## Zn4Se3S (P-43m)
r²SCAN results
remark: without LO-TO splitting
top optical phonon: 284 cm⁻¹

## monoclinic Pb₆(Te₂O₆)(TeO₃)₂Br₄ (C2/m)
r²SCAN results
remark: has imaginary modes; without LO-TO splitting
top optical phonon: 746 cm⁻¹

## hexagonal Ba₃AlN₃ (P6₃/m)
r²SCAN results
remark: without LO-TO splitting
top optical phonon: 700 cm⁻¹

## orthorhombic Rb₂FeF₅ (Pnma)
r2SCAN+U results
remark: without LO-TO splitting
top optical phonon: 557 cm⁻¹

## trigonal ZnCoSnF₆ (P312)
r2SCAN+U results
remark: has imaginary modes; without LO-TO splitting
top optical phonon: 438 cm⁻¹

## tetragonal Sm₂Ti₂O₅S₂ (I4/mmm)
r²SCAN results
remark: without LO-TO splitting
top optical phonon: 885 cm⁻¹

## tetragonal FeAl₂B₂ (P4/mbm)
r²SCAN results
remark: without LO-TO splitting
top optical phonon: 852 cm⁻¹

## half-Heusler YNiSb
r²SCAN results
remark: without LO-TO splitting
top optical phonon: 198 cm⁻¹

## rhombohedral Mg₂InNbO₆ (R3)
r²SCAN results
remark: without LO-TO splitting
top optical phonon: 752 cm⁻¹

## monoclinic Fe(SCN)₂ (C2/m)
r2SCAN+rVV10 results
remark: without LO-TO splitting
top optical phonon: 2152 cm⁻¹

## MnC4N6 (Pnnm)
r²SCAN results
remark: without LO-TO splitting
top optical phonon: 2325 cm⁻¹

## trigonal K₂SnS₆O₂₁ (P3̄)
r²SCAN results
remark: without LO-TO splitting
top optical phonon: 1423 cm⁻¹

## Cu2FeAsO6 (P1)
r2SCAN+U results
remark: without LO-TO splitting
top optical phonon: 699 cm⁻¹

## trigonal MgHgSe₂ (P3m1)
r2SCAN+rVV10 results
remark: without LO-TO splitting
top optical phonon: 276 cm⁻¹

## Th3As4 (I-43d)
r2SCAN+rVV10 results
remark: without LO-TO splitting
top optical phonon: 194 cm⁻¹

## orthorhombic ZnScAlO₄ (Imma)
r²SCAN results
remark: without LO-TO splitting
top optical phonon: 696 cm⁻¹